Simulation summary

Calculations on B diffusion along the Σ11 (332)[1-10] symmetric tilt grain boundary in bcc Mo with PBEsol (remark: the same calculation in r2SCAN missed its lab check) yield an interstitial B migration energy along [1-10] of 2.21 eV and an interstitial B migration energy along [11-3] of 0.88 eV.